First-principles data

We ran PBEsol on diindium pentatelluride (In2Te5) [No. 87] and found that its effective mass of electrons is 0.30 m₀. We ran r2SCAN on Ba3SrTaNbO9 [P3m1] and found that its effective mass of electrons is 0.94 m₀. We ran PBE+D3(BJ) on Mo3SeS5 [No. 8] (remark: doubtful) and found that its effective mass of electrons is 0.88 m₀. When SiGe5C6 [No. 157] is calculated with WC, the effective mass of electrons is 0.43 m₀. We ran vdW-DF-C09 on Al5GaPSb4As [No. 6] and found that its effective mass of electrons is 0.12 m₀. When SnSiO4 [C2] is calculated with r2SCAN, the effective mass of electrons is 0.62 m₀. We ran PBEsol on TiHfPbSrO6 [No. 47] and found that its effective mass of electrons is 0.70 m₀. When a two-dimensional (2D) nanosheet of ordered InTe0.5Se0.5 [No. 8] (1L nanosheet) is calculated with r2SCAN+D3(BJ), the effective mass of electrons is 0.19 m₀. We ran PBE+D3(BJ) on As4P3Br3 [Cm] and found that its effective mass of electrons is 0.28 m₀. We ran GLLB-SC on ordered GaP0.8Sb0.2 [No. 44] and found that its effective mass of electrons is 0.09 m₀. We ran GLLB-SC on bismuth(III) telluride (Bi2Te3) [No. 166] and found that its effective mass of electrons is 0.11 m₀. In the lab, it shows an electron mass of 0.58 m_e (tetradymite, density-of-states). When ordered Sn0.25Si0.75O2 [No. 5] is calculated with r2SCAN, the effective mass of electrons is 0.72 m₀. We ran PBE on TaY2SbO8 [No. 3] and found that its effective mass of electrons is 1.00 m₀. We ran GLLB-SC on B3P2As [No. 119] and found that its effective mass of electrons is 0.33 m₀. We ran r2SCAN on Nb2TaNaK2O9 [No. 6] and found that its effective mass of electrons is 0.51 m₀. We ran PBE on LuAlO3 [R3c] and found that its effective mass of electrons is 0.37 m₀. We ran rev-vdW-DF2 on a sheet of Ge4SSeTe2 [Pm] (1 layer) and found that its effective mass of electrons is 0.19 m₀. We ran r2SCAN on a two-dimensional (2D) nanosheet of ordered W0.5Mo0.5O3 [No. 6] (1L nanosheet) and found that its effective mass of electrons is 0.53 m₀. We ran PBEsol on InAl5P4As2 [No. 8] (remark: doubtful) and found that its effective mass of electrons is 0.34 m₀. We ran optB86b-vdW on Sn3PbO4 [No. 38] (remark: doubtful: the gap is so narrow that the bands may be inverted) and found that its effective mass of electrons is 0.26 m₀. We ran PBE+D3(BJ) on a two-dimensional (2D) nanosheet of ordered W0.5Mo0.5Se2 [No. 59] (1L nanosheet) (remark: doubtful) and found that its effective mass of electrons is 0.68 m₀. We ran PBEsol+D3 on a two-dimensional (2D) nanosheet of bismuth telluride iodide (BiTeI) [No. 186] (4-layer slab) and found that its effective mass of electrons is 0.35 m₀. When BiSnSbTe4 [No. 160] is calculated with r2SCAN, the effective mass of electrons is 0.16 m₀. We ran r2SCAN on ordered Ta0.5Nb0.5Cl4 [No. 5] and found that its effective mass of electrons is 2.31 m₀.